trigonal B5AlP5As in P3m1, +1.5% strain applied along the [11-20] axis by DFT-HSE06 (remark: doubtful) => calculated lowest direct band-gap energy E_dir 1.820 eV